Calculated properties

| crystal | case | theory | remark | thermodynamic threshold energy at 0 K [eV] |
|---|---|---|---|---|
| Br⁻ + GaBr2·py channel in gas-phase DEA to the pyridine adduct GaBr3·py | py: pyridine | r²SCAN-D4//ωB97X-D3(BJ) | not checked against measurements | 0.46 |
| reaction OsO2F2(g) + e⁻ → OsOF2⁻(g) + O(g) | - | CCSD(T)//ωB97X-D3(BJ) | not checked against measurements; a large triples correction | 2.37 |
| the gas-phase dissociative electron attachment e⁻ + Si(NH2)(OMe)2 → Si(NH2)(OMe)⁻ + OCH3 | - | PBE0-D3(BJ)//ωB97X-D3(BJ) | not checked against measurements | 3.13 |
| gas-phase electron-impact dissociative ionization InFBr + e⁻ → Br⁺ + InF + 2e⁻ | - | CCSD(T)//ωB97X-D3(BJ) | not checked against measurements | 12.84 |
| the gas-phase dissociative ionization e⁻ + CuMe2 → CuMe + CH3⁺ + 2 e⁻ | - | ωB97M-V//ωB97X-D3(BJ) | not checked against measurements; the double hybrid and the other functionals disagree | 10.94 |
| Rh(OH) + F⁻ channel of DEA to gaseous RhF(OH) | - | r²SCAN-D4//ωB97X-D3(BJ) | not checked against measurements | 1.26 |
| gas-phase dissociative ionization e⁻ + PhCN → Ph + CN⁺ + 2 e⁻ | parent molecule: benzonitrile | PBE0-D3(BJ)//ωB97X-D3(BJ) | - | 19.79 |
| gas-phase dissociative electron attachment e⁻ + BH(OMe) → B(OMe) + H⁻ | - | CCSD(T)//ωB97X-D3(BJ) | not checked against measurements | 1.56 |